Computed values

orthorhombic Ga6PSb5 (space group Pmmm) was studied in DFT (LDA), where its N(E) within ~0.4 eV of EF equals 0.485 states/eV per atom.
Ru6In5P (space group Immm) was studied in SG4, where its N(E) within ~0.4 eV of EF equals 0.808 states/eV per atom.
orthorhombic Zr3Bi2As (space group Cmcm) (same cell size and shape as Zr3Bi2Sb) was studied in DFT-PBEsol, where its N(E) within ~0.4 eV of EF equals 0.600 states/eV per atom, its Hill-averaged shear modulus GH equals 54.89 GPa, its aggregate Young's modulus Y (VRH) equals 134.4 GPa, its Voigt-Reuss-Hill Poisson ratio ν_VRH equals 0.224, its speed of sound (longitudinal, polycrystalline) equals 4.172 km/s and its speed of sound (shear waves, polycrystal) equals 2.487 km/s.
rhombohedral Fe6B3N2 (space group R-3m) (at 6 gigapascals) was studied in OFR2 (remark: doubtful), where its N(E) within ~0.4 eV of EF equals 0.731 states/eV per atom, its degree of spin polarisation around EF equals -8.48 % and its max. atomic spin moment ms equals 1.762 Bohr magnetons.
Within DFT (r2SCAN), Ti3Se5 (space group C2/c) (+3.6% uniaxial strain along [010]) is found to have a N(E) within ~0.4 eV of EF of 0.698 states/eV per atom, an E(ε) − E(0) of 8.027 meV/atom and a σ (uniaxial, tension positive) of 3.576 GPa.
trigonal RhSn4 (space group P3_121) (at 2 gigapascals) was studied in r2SCAN+D3(BJ)-ATM, where its N(E) within ~0.4 eV of EF equals 0.281 states/eV per atom.
Within r2SCAN+D3(BJ), triclinic Sb6SeS5 (space group P1) (at 2 gigapascals) is found to have a N(E) within ~0.4 eV of EF of 0.135 states/eV per atom.
monoclinic Au2InPd7Sn2 (space group Cm) was studied in v2-sregTM, where its N(E) within ~0.4 eV of EF equals 0.424 states/eV per atom.
Within DFT-PBEsol, rhombohedral Zr2WTi2C5 (space group R-3m) (at 16 gigapascals) is found to have a N(E) within ~0.4 eV of EF of 0.250 states/eV per atom.
Within DFT (r2SCAN), CaCu2O3 (space group Pmmn) (+0.5% biaxial strain in the (001) plane) is found to have a N(E) within ~0.4 eV of EF of 0.281 states/eV per atom, an E(ε) − E(0) of 0.396 meV/atom and a mean in-plane stress (negative in compression) of 0.975 GPa.
Within r2SCAN-L, orthorhombic MgPd2Si2 (space group Cmcm) is found to have a N(E) within ~0.4 eV of EF of 0.300 states/eV per atom.
Within N12, V11Cu (space group Immm) (remark: doubtful: the average over energy may be far from the value at the Fermi level itself, and can even change the other way) is found to have a N(E) within ~0.4 eV of EF of 1.343 states/eV per atom.
Within DFT (r2SCAN), orthorhombic SrCaSe4 (space group Cmmm) is found to have a N(E) within ~0.4 eV of EF of 0.334 states/eV per atom.
Within DFT (r2SCAN), CmPd3 (space group Pm-3m) is found to have a N(E) within ~0.4 eV of EF of 0.420 states/eV per atom and a max. atomic spin moment ms of 6.763 Bohr magnetons.
tetragonal Ta4BC (space group P4/mbm) was studied in HSE12s, where its N(E) within ~0.4 eV of EF equals 0.377 states/eV per atom.
In2FeCo9N3 (space group P-3m1) was studied in revTPSS, where its N(E) within ~0.4 eV of EF equals 0.641 states/eV per atom, its degree of spin polarisation around EF equals -53.38 % and its max. atomic spin moment ms equals 3.158 Bohr magnetons.